First-principles data

When a neutral F vacancy in K4H3F in Pm-3m (32-atom cell) is calculated with r2SCAN, the total spin magnetic moment of the cell is 1 μ_B and the maximum local spin moment is 0.015 μ_B.

When Zr₃NbGa₂C₂ in P3m1 is calculated with HLE17, the calculated E_g is 0.0 eV.

When a (110)-oriented Sc₂RuZn₂ surface in I4/mmm (6.8 Å thick film) is calculated with PBEsol, the surface formation energy is 1.5 J/m².

We ran r2SCAN on chlorine on the oxygen site (5-fold site) in KNbO₃ in Amm2 (1 out of 24) and found that its a is 4.237 Å, its lattice parameter b is 5.618 Å, its c is 5.618 Å, its average distance from the impurity site to the 2 nearest atoms is 2.506 Å and its change in average atomic volume is 2.748 %.

When a (110)-oriented TiCrMnAl surface in F-43m (6.3 Å thick film) is calculated with PBEsol (remark: doubtful), the surface formation energy is 2.4 J/m².

We ran HSE06 on Au3SnP7 in P21/m and found that its calculated largest spacing between adjacent energy levels near the Fermi level is 0.504 eV and its calculated gap between the highest occupied and lowest unoccupied levels is 0.504 eV.

We ran r2SCAN on a neutral scandium-on-iridium antisite (site 1 of 3) in Sc₆Ir₅Pt in Cmmm (36 atoms per supercell) and found that its near-Fermi-level density of states (DOS, window half-width ≈ 0.4 eV) is 0.430 states/eV per atom.

When a neutral gallium-on-lithium antisite in LiIrGa₂ in Fm-3m (32 atoms per supercell) is calculated with PBEsol, the near-Fermi-level density of states (DOS, window half-width ≈ 0.4 eV) is 0.406 states/eV per atom.

When a (100)-oriented Ta₃WMo₂ surface in Cmmm (6.9 Å thick film) is calculated with PBEsol, the work function φ is 4.8 eV.

We ran HSE06 on a (001)-oriented YScIr surface in Pnma (8.6 Å thick film) (remark: doubtful: it includes the strain energy of another functional's geometry) and found that its surface formation energy is 1.2 J/m².

When Y substituting for Sc in a sheet of ScSe2 (1 in 12) is calculated with HSE06, the ionisation energy is 6.7 eV.

We ran r2SCAN+rVV10 on TaS₂ in R-3m and found that its near-Fermi-level density of states (DOS, window half-width ≈ 0.4 eV) is 0.459 states/eV per atom.

We ran BEEF-vdW on In₃Ga₅Se₅S₃ in P3m1 and found that its calculated largest spacing between adjacent energy levels near the Fermi level is 0.907 eV and its calculated gap between the highest occupied and lowest unoccupied levels is 0.907 eV.

When CoPdNi₂ in P-6m2 is calculated with r2SCAN, the near-Fermi-level density of states (DOS, window half-width ≈ 0.4 eV) is 1.058 states/eV per atom, the spin polarisation near the Fermi level is -68.18 % and the maximum local spin moment is 2.084 μ_B.

When YAgSnPbS₄ in P2/m is calculated with r2SCAN, the ρ is 5.735 g/cm³, the average nearest-neighbor distance is 2.809 Å, the a is 6.920 Å, the lattice parameter b is 4.041 Å, the c is 7.134 Å and the conventional-cell β is 109.1 deg.

When D024 ZrPt₃ in P6₃/mmc is calculated with HSE06, the near-Fermi-level density of states (DOS, window half-width ≈ 0.4 eV) is 0.112 states/eV per atom.

When Zn₅S₂Te₃ in I-4m2 is calculated with HSE06, the atomic volume is 25 Å3/atom.

When CrPd₃Au in C2/c is calculated with r2SCAN (remark: not the ground state), the calculated E_g is 0.0 eV.

When a (101)-oriented Fe₅Co₃Pd₂ surface in P4/mmm (10.8 Å thick film) is calculated with PBEsol, the average nearest-neighbor distance is 2.420 Å, the film thickness (nucleus to nucleus) is 10.44 Å and the shortest interatomic contact is 2.317 Å.

When a (11-20)-oriented SrMgAu₂Ge₂ surface in P-3m1 (6.6 Å thick film) is calculated with HSE06, the near-Fermi-level density of states (DOS, window half-width ≈ 0.2 eV) is 0.421 states/eV per atom.

When a neutral tellurium-on-selenium antisite (site 2 of 2) in Cd₅S₂Se₂Te in P1 (30-atom supercell, referenced to the pure elements) is calculated with optB88-vdW (remark: doubtful: it includes the strain energy of another functional's geometry), the E_form is 0.6 eV.

We ran r2SCAN+rVV10 on a (001)-oriented CoPdNi surface in C2/m (10.1 Å thick film) and found that its near-Fermi-level density of states (DOS, window half-width ≈ 0.2 eV) is 0.749 states/eV per atom, its spin polarisation near the Fermi level is -65.47 % and its maximum local spin moment is 2.164 μ_B.

When Cs₂BaSn₂S₄ in C2/m is calculated with r2SCAN+SOC, the directional harmonic mean hole mass ⟨1/m_h*⟩⁻¹ is 0.639 m₀.

When Na2H4NiSe2O10 in P-1 is calculated with PBEsol, the calculated largest spacing between adjacent energy levels near the Fermi level is 1.317 eV and the calculated gap between the highest occupied and lowest unoccupied levels is 1.317 eV.